formula  space group  system  functional  remark  result
acetylacetone (enol) adsorbed on Si(100)-(2×1), with one H on each dimer atom  -  coverage 0.85 × 10¹⁴ cm⁻², molecular state  RPA+rSE@PBEsol//r2SCAN+rVV10  not checked against measurements; at best metastable, as a reacted form is lower in r2SCAN+rVV10  adsorption energy (negative if bound) -0.45 eV
a free-standing (001) film of 2 cation layers cut from monoclinic (P21/c) HfO2  -  with 2 × (O replaced by 2 F) on each face per 26 Å² cell  PBEsol on r2SCAN+rVV10 geometries  not checked against measurements  surface energy (mean of both faces, relative to the crystal and free HF and H2O at 0 K) -0.9 J/m²; energy relative to the bulk monoclinic (P21/c) phase and free HF and H2O at 0 K -748.5 meV per cation; energy change from the bare film (per O replaced by 2 F, taking up HF and giving off H2O, negative if favorable) -2.316 eV; magnitude of the difference between its faces' vacuum levels 0.00 eV
amorphous indium gallium oxide with an atomic In:Ga ratio of 3:1  -  O atom (bonded to 4 In; 3.26 Å from the defect) (the higher in coupling of 2 such) at interstitial H (charge -1; as H on metal; nearest metals In at 1.8 Å, In at 1.9 Å, Ga at 2.8 Å, Ga at 3.0 Å and Ga at 3.7 Å)  HSE06 on r2SCAN geometries  such values missed their lab check; a learned potential made the glass; usually not the lowest form at this charge  quadrupole coupling C_Q of ¹⁷O 2.39 MHz
SiCl3F* dissociation to SiCl2F* + Cl* on Si-terminated RhSi(011), a MnP-type structure indexed with b < a < c  -  -  optB88-vdW//rev-vdW-DF2  not checked against measurements  reaction energy (each species adsorbed separately) -1.26 eV
one H trapped in an O vacancy in amorphous Ga2O3  -  q = +1, H–Ga = 1.59 Å, nearest O at 2.46 Å from H  r2SCAN meta-GGA  a learned potential made the glass; this method's wavenumbers just missed their lab check  highest harmonic wavenumber of H 1722 cm-1; Bader charge of H -0.45 e
OH-terminated amorphous SiO2 (4.1 OH nm⁻²)  -  C atom (in a molecule with no bond to the surface; bonded to 2 H and 2 C; one of 2 alike) of intact adsorbed BuPO3H2, at a coverage of 0.69/nm²  r2SCAN ΔSCF on r2SCAN+rVV10 geometries  not checked against measurements; one small patch, and a learned potential made the glass; the surface is metastable, as it has a lower form  core-level C 1s binding-energy shift (relative to C bonded to 2 H and 2 C in gaseous BuPO3H2, 1.52 and 1.52 Å from its heavy neighbours) -0.71 eV; initial-state part of the C 1s shift (relative to C bonded to 2 H and 2 C in gaseous BuPO3H2, 1.52 and 1.52 Å from its heavy neighbours) 0.04 eV; final-state (screening) part of the C 1s shift (relative to C bonded to 2 H and 2 C in gaseous BuPO3H2, 1.52 and 1.52 Å from its heavy neighbours) -0.75 eV
aqueous cleavage of the Si-N bond of Si(SiH3)(NH2)2-NHSiH3 (a cluster model of silicon-rich nitride) by HF with H3O⁺  -  associative reaction path, 1 M etchant as a preformed complex, 3 added explicit waters  ωB97M-V/C-PCM//B3LYP-D4  this method missed its lab check; the change with temperature is unreliable; probably overstates the barrier, as another protonated group would leave first; ωB97M-V's Si-N barriers are far below those from measured etch rates  log10 of the Eyring rate per bond in s⁻¹ (80 °C, 1 mol/L of preassociated etchant) 5.9
the gas-phase dissociation MoCl2Br3 → MoCl2Br2 + Br  -  -  r2SCAN-D4//ωB97X-D3(BJ)  not checked against measurements  bond dissociation energy at 0 K 1.44 eV
ZnGaInO4  P2/m, no. 10  aluminum replacing gallium adjacent to a hydrogen interstitial, Ga and Zn ordered in rows, charge +1, C1 but nearly Cs symmetry, atom: the defect's H, with 1 O as neighbours  r2SCAN meta-GGA  -  on-site force constant (stiffest axis, with all other atoms held) 47.2 eV/Å²; on-site force constant (middle axis, with all other atoms held) 2.49 eV/Å²; on-site force constant (softest axis, with all other atoms held) 1.61 eV/Å²; harmonic zero-point energy with H less that with D 89 meV
isolated B⁰–Pb⁰ atom pair  -  lowest electronic state found, relative to the separated-atom limit  scalar-relativistic ωB97M-V  not checked against measurements; lacks spin-orbit coupling, which matters here  interaction energy (1.4 Å apart) 9.124 eV; interaction energy (1.5 Å apart) 5.201 eV; interaction energy (1.6 Å apart) 2.582 eV; interaction energy (1.8 Å apart) -0.403 eV; interaction energy (2 Å apart) -1.842 eV
hydroxylated α-Al2O3(0001) slab bearing 15.3 bridging OH per square nanometer of surface  -  band of the O-H stretch of OH bonded to two Al (one mode per cell) at the reacting site before the step O-H* + O-MoF5* → (O)2MoF4* + HF (earlier: MoF6 binds at O-H and loses F as HF), simulation cell of 1.4 nm²  DFT (PBEsol)  such values missed their lab check in r2SCAN+rVV10  harmonic wavenumber 3756 cm-1
one cobalt atom on free-standing monolayer 1H-WS2 with a vacancy of one tungsten and three of its sulfur neighbours (cut from the upper face)  -  saddle-point geometry for through-sheet diffusion  r2SCAN+rVV10  -  deformation energy of the sheet 1.31 eV
the gas-phase dissociation InFCl2⁻ → InCl2 + F⁻  -  -  ωB97M-V//ωB97X-D3(BJ)  not checked against measurements  dissociation energy at 0 K 3.58 eV
amorphous SiO2 with one OH group per six Si atoms (Si36O75H6 model)  -  reaction Si-OH + HCl → Si-Cl + H2O of one molecule with one Si-OH bond, scissile bond 1.62 Å, one site picked for a low-lying TS, Si reaction center bound to 4 O, departing O bound to 1 H and 1 Si at 118° from the scissile bond  transition-state theory on r2SCAN+rVV10  not checked against measurements; the glass is a bond-switching model; rough, as the saddle's unstable mode wasn't resolved; a higher saddle may lie on the way; no tunnelling or back reaction  log10 of the prefactor in s⁻¹ (including the zero-point term, 900 °C) 10.7
clean Ru(0001)  -  RuO4 adsorbed on a full inhibitor layer of hexanethiol (bound by HexSH → C6H13S* + ½ H2; 5.7 per nm²), less one molecule per cell,, supercell area of 1.57 nm²  r2SCAN+rVV10  not checked against measurements  molecular adsorption energy (negative if bound) -4.23 eV
TiN(111), with a full layer of O in the places of the next N, and H on one O in three  -  reaction O-H* + SiMe2(NMe2)2 → O-SiMe2(NMe2)* + HNMe2 (SiMe2(NMe2)2 = bis(dimethylamino)dimethylsilane), 0.93 nm² cell, gas at 10 Pa  transition-state theory on rev-vdW-DF2//r2SCAN+rVV10  this method missed its lab check on sticking probabilities; from a constrained structure, not a true saddle; with estimated vibrations  log10 of the net rate per site in s⁻¹, ignoring competing reactions (150 °C) -7.3; log10 of the net rate per site in s⁻¹, ignoring competing reactions (250 °C) -6.3; log10 of the net rate per site in s⁻¹, ignoring competing reactions (350 °C) -5.5; log10 of the net rate per site in s⁻¹, ignoring competing reactions (450 °C) -4.9
gas-phase reaction TaCl5(OH2) → TaCl5 + H2O  -  -  a collision-limit estimate on ωB97M-V//PBE0-D3(BJ)  not checked against measurements  log10 of an upper bound on the high-pressure rate constant in s⁻¹ (200 °C) 8.6; log10 of an upper bound on the high-pressure rate constant in s⁻¹ (300 °C) 9.9; log10 of an upper bound on the high-pressure rate constant in s⁻¹ (400 °C) 10.8
amorphous indium gallium oxide with an atomic In:Ga ratio of 1:2  -  O atom (bonded to 1 In and 2 Ga; 2.76 Å from the defect) at interstitial H (charge +1; as a hydroxyl; nearest metals Ga at 2.4 Å, In at 2.5 Å, Ga at 2.6 Å, In at 2.7 Å and Ga at 2.8 Å)  r2SCAN meta-GGA  not checked against measurements; a learned potential made the glass; without the cell's charged background, about 0.2 eV higher per unit of positive charge; with the core hole its sign may differ  initial-state O 1s binding-energy shift (relative to its element's mean in the defect-free film) 0.27 eV; initial-state O 1s binding-energy shift (relative to the same atom without the defect) 0.07 eV
bare W(110) versus amorphous SiO2 with 4.1 OH per nm²  -  initial uptake of HfCl4 after the inhibitor 1,3-dimethylimidazol-2-ylidene (100 Pa; a layer with a one-molecule gap in each cell wherever it stays, which leaves SiO2 with none), precursor at 10 Pa  transition-state theory on optB88-vdW//r2SCAN+rVV10 (no better than guessing on published processes)  r2SCAN+rVV10 missed its lab check on sticking probabilities; first steps on ideal surfaces, not a film's selectivity; one patch of a glass that a learned potential made; the slab has a lower form; this approach missed its lab check on selectivity; uptake on SiO2 may be too high; uptake on W(110) may be too high  log10 of the uptake rate on W(110) over that on SiO2 (150 °C) 0.0; log10 of the uptake rate on W(110) over that on SiO2 (250 °C) 0.0; log10 of the uptake rate on W(110) over that on SiO2 (350 °C) -0.5
gas-phase dissociation HfCl2(OMe)⁻ → HfCl(OMe)⁻ + Cl  -  -  ωB97M-V//ωB97X-D3(BJ)  not checked against measurements  dissociation energy at 0 K 5.31 eV
amorphous indium zinc oxide with an atomic In:Zn ratio of 1:1  -  In atom (bonded to 4 O and 1 H; to 5 O without the defect; 1.90 Å from the defect) at an O vacancy holding one H (charge +1; as H on metal; the missing O was bonded to 1 In and 3 Zn; nearest metals Zn at 1.9 Å, In at 1.9 Å, Zn at 2.1 Å, Zn at 2.6 Å and Zn at 3.3 Å)  LAK on r2SCAN geometries  such values missed their lab check, which had only other elements; a learned potential made the glass  quadrupole coupling C_Q of ¹¹⁵In 197 MHz
scission of surface-bound CH2C(CH2)NC into surface-bound CH2CCH2 and CN on the Ni/Si termination of NiSi(111)  -  -  r2SCAN+rVV10//rev-vdW-DF2  not checked against measurements  reaction energy (each species adsorbed separately) -0.25 eV
the gas-phase reaction Hf(CH3O)(MeCp)2(CH3) + cyclo[NHSiH2NHSiH2] → Hf(NHSiH2NHSiH2CH3)(CH3O)(MeCp)2  -  second reactant: a molecular model of a silazane ring of two Si; surface modeled: silicon nitride  ωB97X-D3(BJ)  -  Hf-C distance (broken bond, in the product) 4.37 Å; Hf-C Mayer bond order (broken bond, in the product) 0.00; Hf-N distance (new bond in the product) 2.10 Å; Hf-N Mayer bond order (new bond in the product) 0.99; Si-C distance (new bond in the product) 1.86 Å; Si-C Mayer bond order (new bond in the product) 1.13
the gas-phase reaction CH2CCH2 → CH2CCH + H  -  -  a collision-limit estimate on r2SCAN-D4//PBE0-D3(BJ) with Lindemann falloff  not checked against measurements  log10 of an upper bound on the rate constant in s⁻¹ (300 °C, in 100 Pa of N2) -16.7
amorphous In2O3  -  In atom (bonded to 5 O and 1 H; to 6 O without the defect; 1.86 Å from the defect) at interstitial H (charge -1; as H on metal; nearest metals In at 1.8 Å, In at 1.9 Å, In at 3.2 Å, In at 3.3 Å and In at 3.4 Å)  r2SCAN meta-GGA  not checked against measurements; a learned potential made the glass; usually not the lowest form at this charge; includes a lasting rearrangement of the glass; without the cell's charged background, about 0.2 eV higher per unit of positive charge; with the core hole its sign may differ  initial-state In 1s binding-energy shift (relative to its element's mean in the defect-free film) -0.17 eV; initial-state In 1s binding-energy shift (relative to the same atom without the defect) -0.23 eV
amorphous indium gallium oxide with an atomic In:Ga ratio of 1:1  -  O atom (bonded to 3 In and 1 Ga; 2.85 Å from the defect) at an O vacancy holding two H (charge +2; as one H on metal and a hydroxyl; the missing O was bonded to 1 In and 2 Ga; nearest metals Ga at 1.6 Å, In at 2.1 Å, Ga at 2.7 Å, Ga at 3.0 Å and In at 3.2 Å)  HSE06 on r2SCAN geometries  such values missed their lab check; a learned potential made the glass; the sign means little, as η is near 1  quadrupole coupling C_Q of ¹⁷O 2.73 MHz
InAs  F-43m  Se on As's site at the antiphase boundary on (110), after sliding sideways from the ideal structure, charge +1  r2SCAN meta-GGA  not checked against measurements  segregation energy (on the site nearest the fault plane, negative if bound) 0.456 eV; segregation energy (on the lowest site near the fault, negative if bound) -0.044 eV
amorphous gallium zinc oxide with an atomic Ga:Zn ratio of 1:2  -  O atom (bonded to 1 Ga and 2 Zn; 3.90 Å from the defect) at an O vacancy (charge 0; the missing O was bonded to 2 Ga and 1 Zn; nearest metals Ga at 1.6 Å, Ga at 1.6 Å, Zn at 2.9 Å, Zn at 3.4 Å and Zn at 3.4 Å)  HSE06 on r2SCAN geometries  such values missed their lab check; a learned potential made the glass; includes a lasting rearrangement of the glass  quadrupole coupling C_Q of ¹⁷O 5.16 MHz
clean Si(001)-(2×1) under −3.0% biaxial strain  -  reaction Ge (second layer) + Si (top layer) → Ge (top layer) + Si (second layer) (direct exchange between the top two layers; the two bonded atoms swap places directly, with no adatom or vacancy to help), surface supercell of 2.22 nm²  transition-state theory on HSE06-D3(BJ)//r2SCAN+rVV10  not checked against measurements; a bare dimer is flat rather than buckled in some state; its electronic state is in doubt  log10 of the rate constant of crossing the barrier in s⁻¹ (400 °C) 2.5; log10 of the rate constant of crossing the barrier in s⁻¹ (600 °C) 5.0; log10 of the rate constant of crossing the barrier in s⁻¹ (800 °C) 6.7; log10 of the rate constant of crossing the barrier in s⁻¹ (1000 °C) 7.8
P21/c monoclinic phase of ZrO2 with Ti dopants occupying 12.5% of cation sites  -  εxx = εyy = +2% referred to the polar phase's (001) plane, this phase's own lowest-energy orientation, one SQS realization, Zr28Ti4O64  HSE06 on r2SCAN+rVV10 geometries  not checked against measurements  calculated band gap (counting any defect levels) 4.6 eV
Ti3AlC(001)/amorphous HfO2/Ti3AlC(001)  -  Al atom (bonded to 8 Ti at 2.85 to 3.13 Å and 1 Hf at 3.30 Å; 1.7 Å from the defect's centre; in the electrode's outer plane) at an O vacancy (1.8 Å into the amorphous HfO2 from the electrode's outer plane) in a stack  LAK ΔSCF on r2SCAN geometries  atoms' shifts narrowly missed their lab check; one small model of the interface; the stack's own moments are left out  core-level Al 2p binding energy (from the Fermi level, calibrated to one measured line) 72.49 eV
wurtzite AlN co-doped with Ca (16.7% of cation sites) and Zr (16.7% of cation sites)  -  (0001) film, biaxial strain ε = +1%, one quasi-random cation arrangement in an Al32Ca8Zr8N48 cell  r2SCAN+rVV10  this method missed its lab check  optical permittivity perpendicular to c 5.12; optical permittivity along c 5.28